First-principles data

r2SCANh run on LuBiO3 (R3c) finished: enthalpy of formation = -2.52 eV per atom
HSE06+D3 run on RbAgTe (P4/nmm) finished: enthalpy of formation = -0.73 eV per atom
DFT-r2SCAN run on CuMn2Te6 (Pbca) finished: enthalpy of formation = -0.27 eV per atom
DFT-r2SCAN run on Hf3Sn2O8 (Pc) finished: enthalpy of formation = -3.03 eV per atom
DFT-r2SCAN run on TaVAuC (P-3m1) finished: enthalpy of formation = -0.45 eV per atom
DFT-r2SCAN run on LaTaO4 (P21) finished: enthalpy of formation = -3.52 eV per atom
DFT-r2SCAN run on Ti4Cd4B7 (P-3m1) finished: enthalpy of formation = -0.78 eV per atom
DFT-r2SCAN run on CuInMo2O8 (C2/m) finished: enthalpy of formation = -1.83 eV per atom
HSEsol run on Ca8Hf3GeO16 (P21/m) finished: enthalpy of formation = -3.22 eV per atom
r2SCAN+rVV10 run on ordered SiSe1.5S0.5 (I212121) finished: enthalpy of formation = -0.52 eV per atom
r2SCAN+rVV10 run on Cs2Sc11In6 (R-3m) finished: enthalpy of formation = -0.35 eV per atom
r2SCAN+rVV10 run on KNa2Mg2F7 (I4/mmm) finished: enthalpy of formation = -3.44 eV per atom